Simulation summary

* monoclinic Cu5Pt (space group P2/m): LDA (remark: doubtful: it includes the strain energy of another functional's geometry) E_form -0.02 eV/atom
* cubic Na3Se4Ta (space group I-43m): r²SCAN (remark: without LO-TO splitting) top zone-centre optical mode 268 1/cm
* fluorite-type lanthanum dihydride: PBE+D3(BJ) (remark: without LO-TO splitting) top zone-centre optical mode 969 1/cm
* tetragonal Ba2O6TiZr (space group P4/mmm), under biaxial strain of +2.4% in the (001) plane, other dimensions fixed: PBE me* 0.61 m0